DFT results

| compound | space group | case | theory | remark | result |
|---|---|---|---|---|---|
| quartz (silica) | P3$_2$21 | arsenic–phosphorus complex ($\mathrm{As_{Si}}$–$\mathrm{P_{Si}}$), charge +1, spin 1/2, about C1 symmetry | HSE06 | this charge is never the stable one | integrated spin density summed over all As sites 0.39 electrons; integrated spin density summed over all O sites 0.59 electrons; integrated spin density summed over all P sites 0.01 electrons; integrated spin density summed over all Si sites 0.01 electrons |
| Mo(110) with 3.6 Cl atoms per nm² coadsorbed with a pre-existing (2×1) half monolayer of O in three-fold hollow sites | - | reaction HCl(g) → Cl(surface) + 1/2 H2(g), 1.12 nm² cell | r2SCAN+rVV10 | this method missed its lab check; a rebuilt layer, which a real surface needn't reach | average reaction energy from zero to this coverage -1.72 eV |
| polar orthorhombic (Pca21) Hf0.5Zr0.5O2 with Al on 6.25% of the cation sites, Ga on 6.25% of the cation sites and compensating vacancies on 3.12% of the O sites | - | stress-free, one quasi-random Hf14Zr14Al2Ga2O62 cell, single domain, axis 1 the long one and 3 along the polarization as counted from fluorite | LDA | not checked against measurements | d33 piezoelectric coefficient -3.6 pm/V; d31 piezoelectric coefficient 0.0 pm/V; d32 piezoelectric coefficient -2.5 pm/V; d15 piezoelectric coefficient -2.3 pm/V; d24 piezoelectric coefficient 15.5 pm/V; piezoelectric strain coefficient d33,f of a laterally clamped film, along c -4.58 pm/V |
| an O vacancy in amorphous In-Zn oxide (In:Zn = 1:1) | - | 162-atom sample no. 6 | HSE06 (relaxed in HSE06) + transition-state theory with r2SCAN prefactors | a learned potential made the glass; not checked against measurements | log10 of the defect diffusion coefficient in cm²/s for charge state +2 at 100 °C -18.8; log10 of the defect diffusion coefficient in cm²/s for charge state +2 at 200 °C -15.3; log10 of the defect diffusion coefficient in cm²/s for charge state +2 at 300 °C -13.0; log10 of the defect diffusion coefficient in cm²/s for charge state +2 at 400 °C -11.4 |
| tetragonal germanium dioxide | - | germanium–oxygen divacancy ($\mathrm{V_{Ge}}$–$\mathrm{V_{O}}$), charge -1, spin 1/2, about Cs symmetry, nucleus: Ge with 6 O at 1.74 to 1.96 Å, 1.91 Å from the atom with the most spin | r2SCAN on HSE06 geometries | the isotropic part lacks core polarization | a$_{iso}$(⁷³Ge) 10.7 MHz; uniaxial part (A∥ − A$_{iso}$)/2 of the Ge-73 hyperfine tensor 0.34 MHz |
| bare W(110) slab | - | reaction Hf(NMe2)4 → C8H23HfN4* + H* (by C-H scission; Hf(NMe2)4 = tetrakis(dimethylamido)hafnium) at a full inhibitor layer of isopropanol (bound by iPrOH → C3H7O* + ½ H2; 4.0 per nm²), less one molecule per cell,, 1.48 nm² cell | rev-vdW-DF2//r2SCAN+rVV10 | not checked against measurements; from a constrained structure, not a true saddle | transition-state energy relative to the separated reactants 0.44 eV; E$_{TS}$ − E$_{IS}$, with the adsorbed state as initial state (IS) 1.03 eV; change in transition-state energy due to the inhibitor (inhibited − uninhibited, most favorable site on each) 3.48 eV |
| melt-quenched amorphous InGaZnO$_4$ (quench rate 3 K/ps) | - | O atom (bonded to 1 In and 2 Ga; 3.35 Å from the defect) at an O vacancy (charge 0; the missing O was bonded to 3 In and 1 Zn; nearest metals Zn at 1.7 Å, In at 1.8 Å, In at 2.6 Å, In at 3.1 Å and In at 3.3 Å) | HSE06 on r2SCAN geometries | such values missed their lab check; a learned potential made the glass | ¹⁷O quadrupolar coupling constant C_Q 4.15 MHz |
| amorphous Si3N4 with 4.3 NH2 and 4.3 NH per nm² | - | reaction N-H* + Ru(PhEt)(Et-chd) → N-Ru(Et-chd)(PhEt·H)* (Ru(PhEt)(Et-chd) = (1-ethyl-1,4-cyclohexadiene)(ethylbenzene)ruthenium), 1.16 nm² cell | rev-vdW-DF2//r2SCAN+rVV10 | not checked against measurements; its edge-sharing tetrahedra may be unusually reactive; one patch of a glass that a learned potential made; the reference surface relaxed to a lower form; the slab has a lower form | ΔE$_{rxn}$ (separated reactants → adsorbed products) 0.31 eV |